{"formula": "Co4Pb2O9F2", "sg": "C2/m", "xc": "PBE+U", "volume [Å³ per atom]": 11.7}